Computed values

amorphous HfO2 surface bearing 6.7 OH groups per nm², tetrakis(dimethylamido)hafnium adsorbed on a full inhibitor layer of trimethoxy(propyl)silane (bound by Si(nPr)(OMe)3 + H* → SiC5H13O2* + CH4O; 2.5 per nm²), 1.19 nm² cell
functional: rev-vdW-DF2//r2SCAN+rVV10
remark: not checked against measurements; one patch of a glass that a learned potential made
non-dissociative adsorption energy (negative if bound): -0.58 eV

W(110) (clean surface), isopropoxodimethylaluminium adsorbed on a full inhibitor layer of acetic acid (bound by AcOH → C2H3O2* + ½ H2; 7.4 per nm²), less one molecule per cell,, 1.48 nm² cell
functional: r2SCAN+rVV10
remark: not checked against measurements; a better pose may have been missed; the adsorbed precursor has a lower state, perhaps behind a barrier
non-dissociative adsorption energy (negative if bound): -0.46 eV

amorphous Al2O3 with 7.2 OH per nm², (tert-butyl)(dimethylamino)dimethylsilane adsorbed, 1.11 nm² cell
functional: ωB97M-V//r2SCAN+rVV10
remark: not checked against measurements; one patch of a glass that a learned potential made; the slab has a lower form
non-dissociative adsorption energy (negative if bound): -1.10 eV

amorphous SiO2 with 4.1 OH per nm², hexamethyldisilazane adsorbed, 1.45 nm² cell
functional: rev-vdW-DF2//r2SCAN+rVV10
remark: not checked against measurements; one patch of a glass that a learned potential made; the reference surface relaxed to a lower form; the slab has a lower form
non-dissociative adsorption energy (negative if bound): -1.08 eV

amorphous TiO2 surface bearing 4.1 OH groups per nm², tetrakis(dimethylamido)hafnium adsorbed on a full inhibitor layer of acetylacetone (enol) (bound by Hacac + OH* → C5H7O2* + H2O; 2.0 per nm²), 1.46 nm² cell
functional: HSE06-D3(BJ)//r2SCAN+rVV10
remark: not checked against measurements; one patch of a glass that a learned potential made
non-dissociative adsorption energy (negative if bound): -1.17 eV

hydroxylated monoclinic ZrO2(-111), with 4.5 bridging OH per nm², tricarbonyl(trimethylenemethane)ruthenium adsorbed on a full inhibitor layer of 3-hexyne (bound by hexyne + H* → C6H11*; 3.0 per nm²), 1.33 nm² cell
functional: ωB97M-V//r2SCAN+rVV10
remark: not checked against measurements
non-dissociative adsorption energy (negative if bound): -0.52 eV

native copper oxide modeled as Cu2O(100) with 5.6 bridging OH nm⁻², trimethoxy(propyl)silane adsorbed, 1.43 nm² cell
functional: HSE06-D3(BJ)//r2SCAN+rVV10
remark: not checked against measurements
non-dissociative adsorption energy (negative if bound): -1.20 eV

Ru(0001) (clean surface), bis(2,4-dimethylpentadienyl)ruthenium adsorbed on a full inhibitor layer of acetylacetone (enol) (bound by Hacac → C5H7O2* + ½ H2; 2.5 per nm²), less one molecule per cell,, 1.57 nm² cell
functional: rev-vdW-DF2//r2SCAN+rVV10
remark: not checked against measurements
non-dissociative adsorption energy (negative if bound): -0.89 eV

clean (100)-oriented TiN surface, tricarbonyl(trimethylenemethane)ruthenium adsorbed on a full inhibitor layer of 1-hexyne (bound by BuCCH → C6H9* + ½ H2; 5.6 per nm²), less one molecule per cell,, 1.78 nm² cell
functional: rev-vdW-DF2//r2SCAN+rVV10
remark: not checked against measurements
non-dissociative adsorption energy (negative if bound): -0.47 eV

a-Si3N4 with 4.3 NH2/nm² and 4.3 NH/nm², TiCl4 adsorbed on a full inhibitor layer of acetylacetone (enol) (bound by Hacac + NH2* → C5H7O2* + NH3; 3.4 per nm²), less one molecule per cell,, 1.16 nm² cell
functional: HSE06-D3(BJ)//r2SCAN+rVV10
remark: not checked against measurements; one patch of a glass that a learned potential made; the slab has a lower form
non-dissociative adsorption energy (negative if bound): -1.09 eV

Mo(110) (clean surface), bis(acetylacetonato)dioxomolybdenum adsorbed on a full inhibitor layer of butanethiol (bound by BuSH → C4H9S* + ½ H2; 5.9 per nm²), 1.54 nm² cell
functional: rev-vdW-DF2//r2SCAN+rVV10
remark: not checked against measurements
non-dissociative adsorption energy (negative if bound): -0.69 eV

amorphous Ta2O5 surface bearing 4.7 OH groups per nm², bis(ethylcyclopentadienyl)ruthenium adsorbed on a full inhibitor layer of butanethiol (bound by BuSH + OH* → C4H9S* + H2O; 3.1 per nm²), less one molecule per cell,, 1.27 nm² cell
functional: HSE06-D3(BJ)//r2SCAN+rVV10
remark: not checked against measurements; one patch of a glass that a learned potential made; the slab has a lower form
non-dissociative adsorption energy (negative if bound): -1.57 eV